Calculated properties

Calculations on a neutral Pt-on-Pd antisite in ScPt5Pd2 in I4/mmm (32-atom cell, from the pure elements) with r²SCAN+SOC (remark: doubtful: it includes the strain energy of another functional's geometry) yield a defect formation energy of 0.05 eV.
Calculations on a neutral vacant C site in Si$_{5}$C in Cmc2$_{1}$ (60-atom supercell, C-rich conditions) with HSE06 hybrid DFT (remark: doubtful: it includes the strain energy of another functional's geometry) yield a defect formation energy of 0.34 eV.
Calculations on a neutral vacant Sn site in Sr2PbO4-type Cd$_{2}$SnO$_{4}$ (28-atom supercell, elemental reference states) with optB88-vdW (remark: doubtful: it includes the strain energy of another functional's geometry) yield a defect formation energy of 10.54 eV.
With r2SCAN meta-GGA, we obtain for a neutral vacant In site in ordered In$_{0.5}$Al$_{0.5}$O in R$\bar{3}$m (28-atom supercell, elemental reference states) a defect formation energy of 2.84 eV.
Calculations on a neutral vacant Zn site (site 2 of 3) in ordered Mg$_{0.375}$Cd$_{0.25}$Zn$_{0.375}$O in Cm (32-atom supercell, elemental reference states) with DFT-LDA (remark: doubtful: it includes the strain energy of another functional's geometry) yield a defect formation energy of 5.78 eV.
With PET-MAD-S 1.6 (machine-learned potential), we obtain for a neutral interstitial N atom in Pt$_{3}$Cu in C2/m (36-atom supercell, Pt-rich conditions) a defect formation energy of 2.54 eV.
Calculations on a neutral vacant P site (next to 4 Ga) in ordered Ga$_{0.75}$Al$_{0.25}$P$_{0.75}$As$_{0.25}$ in Pm (32-atom supercell, elemental reference states) with DFT-LDA (remark: doubtful: it includes the strain energy of another functional's geometry) yield a defect formation energy of 3.46 eV.
With DFT (PBEsol), we obtain for a neutral Ac vacancy in a sheet of AcFBrI (36-atom cell, from the pure elements) a defect formation energy of 9.87 eV.